{"compound": "WRu₃(100) slab", "space_group": "I4/mmm", "system": "7.6 Å film", "method": "r2SCAN+SOC", "E_surf [J/m²]": 3.27}
{"compound": "Sr₆N₂OF₃(010) slab", "space_group": "C2/m", "system": "5.6 Å film", "method": "MS1", "remark": "doubtful: it includes the strain energy of another functional's geometry", "E_surf [J/m²]": 0.91}
{"compound": "ZrMoGe(100) slab", "space_group": "Pnma", "system": "7.0 Å film", "method": "HSE06", "remark": "doubtful: it includes the strain energy of another functional's geometry", "E_surf [J/m²]": 2.88}
{"compound": "NiAs-type aluminum phosphide(101̄0) slab", "system": "18.6 Å film", "method": "rVV10", "remark": "doubtful: it includes the strain energy of another functional's geometry", "E_surf [J/m²]": 1.18}
{"compound": "Ti₂TaIr(110) slab", "space_group": "P4/mmm", "system": "4.4 Å film", "method": "PBEsol", "E_surf [J/m²]": 2.28}
{"compound": "TaPt₄(100) slab", "space_group": "I4/m", "system": "12.5 Å film", "method": "PET-MAD-S 1.6 (machine-learned potential)", "E_surf [J/m²]": 2.51}
{"compound": "VMo(001) slab", "space_group": "Fd3̄m", "system": "10.6 Å film", "method": "PET-OMat-S (machine-learned potential)", "E_surf [J/m²]": 2.99}
{"compound": "Ni4Si", "space_group": "I4/m", "system": "(110) surface, 3.8 Å film", "method": "HSEsol", "remark": "doubtful: it includes the strain energy of another functional's geometry", "E_surf [J/m²]": 2.69}
{"compound": "GaAl3N2P2", "space_group": "P3m1", "system": "(11-20) surface, 8.7 Å film", "method": "PET-OMAD-S (machine-learned potential)", "E_surf [J/m²]": 0.53}
{"compound": "ordered Ta₀.₅Nb₁.₅C(100) slab", "space_group": "Pmn2₁", "system": "9.2 Å film", "method": "PET-OMat-S (machine-learned potential)", "E_surf [J/m²]": 2.99}
{"compound": "Sc3P", "space_group": "Pnma", "system": "(010) surface, 12.4 Å film", "method": "HSE06", "remark": "doubtful: it includes the strain energy of another functional's geometry", "E_surf [J/m²]": 1.59}
{"compound": "C54 RuAl₂(100) slab", "system": "3.5 Å film", "method": "r2SCAN", "E_surf [J/m²]": 2.36}
{"compound": "BaLaSi₂(100) slab", "space_group": "Cmcm", "system": "4.6 Å film", "method": "HSE06", "remark": "doubtful: it includes the strain energy of another functional's geometry", "E_surf [J/m²]": 0.89}
{"compound": "Ti₂VGe₆(001) slab", "space_group": "C222", "system": "13.4 Å film", "method": "r2SCAN", "E_surf [J/m²]": 1.58}
{"compound": "RhAsTe(001) slab", "space_group": "P2₁3", "system": "15.4 Å film", "method": "r2SCAN", "E_surf [J/m²]": 0.93}
{"compound": "Fe₅NiAl₆(010) slab", "space_group": "Cmmm", "system": "6.0 Å film", "method": "MS-PBEl", "remark": "doubtful: it includes the strain energy of another functional's geometry", "E_surf [J/m²]": 2.13}
{"compound": "SrPdIn", "space_group": "Pnma", "system": "(001) surface, 8.5 Å film", "method": "HSE06", "remark": "doubtful: it includes the strain energy of another functional's geometry", "E_surf [J/m²]": 0.84}
{"compound": "cubic zinc peroxide(001) slab", "system": "9.8 Å film", "method": "TM", "remark": "doubtful: it includes the strain energy of another functional's geometry", "E_surf [J/m²]": 0.89}
{"compound": "Sc4Ru2PdGa", "space_group": "R-3m", "system": "(11-20) surface, 4.5 Å film", "method": "HSE06", "remark": "doubtful: it includes the strain energy of another functional's geometry", "E_surf [J/m²]": 1.52}
{"compound": "Ga3Al2NP4", "space_group": "Cm", "system": "(010) surface, 7.5 Å film", "method": "r2SCAN+D3(BJ)", "remark": "doubtful: it includes the strain energy of another functional's geometry", "E_surf [J/m²]": 1.03}
{"compound": "IrPd₈(001) slab", "space_group": "I4/mmm", "system": "7.7 Å film", "method": "r2SCAN", "E_surf [J/m²]": 1.81}
{"compound": "Pb₂SnSeTe₂(112̄0) slab", "space_group": "P3m1", "system": "11.1 Å film", "method": "optB86b-vdW", "remark": "doubtful: it includes the strain energy of another functional's geometry", "E_surf [J/m²]": 0.52}
{"compound": "Ag₂Cr₂SiS₆(010) slab", "space_group": "C2/m", "system": "10.2 Å film", "method": "WC", "remark": "not the ground state; doubtful: it includes the strain energy of another functional's geometry", "E_surf [J/m²]": 0.78}
{"compound": "PbO₂ (lead dioxide)", "space_group": "Pnma", "system": "(001) facet, 14.1 Å film", "method": "PBEsol", "remark": "doubtful: the cells may differ in a second way, such as a distortion that only some of them made, so their differences needn't come from the stated change", "E_surf [J/m²]": 1.04}
{"compound": "monoclinic GeO2", "space_group": "P21/c", "system": "(001) surface, 7.0 Å film", "method": "PBEsol", "E_surf [J/m²]": 1.26}
{"compound": "InSn₃(100) slab", "space_group": "I4/mmm", "system": "9.3 Å film", "method": "HSE06", "remark": "doubtful: it includes the strain energy of another functional's geometry", "E_surf [J/m²]": 0.34}
{"compound": "Pd₇Ni₅(100) slab", "space_group": "C2/m", "system": "5.4 Å film", "method": "MEAM (force field)", "E_surf [J/m²]": 1.67}
{"compound": "Ca₂AuO₂Br(112̄0) slab", "space_group": "R3̄m", "system": "7.5 Å film", "method": "MACE-MPA-0 (machine-learned potential)", "E_surf [J/m²]": 0.70}
{"compound": "Ni2AuSn4", "space_group": "R-3m", "system": "(11-20) surface, 4.2 Å film", "method": "r2SCAN+rVV10", "E_surf [J/m²]": 1.06}
{"compound": "VWSn(101) slab", "space_group": "I4/mmm", "system": "12.5 Å film", "method": "HISS", "remark": "doubtful: it includes the strain energy of another functional's geometry", "E_surf [J/m²]": 2.14}
{"compound": "TiNb₂Mo₃(010) slab", "space_group": "Amm2", "system": "4.6 Å film", "method": "PET-MAD-S 1.6 (machine-learned potential)", "E_surf [J/m²]": 2.49}
{"compound": "SrPdNiGa5", "space_group": "Imm2", "system": "(010) surface, 7.1 Å film", "method": "PET-OMat-S (machine-learned potential)", "E_surf [J/m²]": 0.84}